At the r2SCAN+rVV10 level, NaK3Cs4Br8 [R-3m] shows an electron effective mass of 0.39 m0.
At the DFT-r2SCAN level, Hf2CaSrO6 [Pmc21] shows an electron effective mass of 0.86 m0.
According to DFT-r2SCAN, RaTiO3 [Pm-3m] has an electron effective mass of 0.76 m0.
At the r2SCAN+rVV10 level, PdRb3O2 [Pnnm] shows an electron effective mass of 19.00 m0.
At the r2SCAN+rVV10 level, SnNpCsSe3 [P21/m] shows an electron effective mass of 0.44 m0.
According to DFT-r2SCAN, Ac2H2TeS [P-3m1] has an electron effective mass of 0.37 m0.
At the r2SCAN+U level, NiMgCuF6 [P42nm] shows an electron effective mass of 4.80 m0.
At the r2SCAN+rVV10 level, NpSc3Rb3S8 [R-3m] shows an electron effective mass of 3.60 m0.
According to r2SCAN+rVV10, SnGe2As3 [C2/m] has an electron effective mass of 0.11 m0.
According to DFT-r2SCAN, IrLi3H4 [Cmcm] has an electron effective mass of 0.15 m0.
According to r2SCAN+U, FeCdCaF6 [P42nm] has an electron effective mass of 0.56 m0.
According to DFT-r2SCAN, Ga4In5Cs3 [I-4m2] has an electron effective mass of 0.13 m0.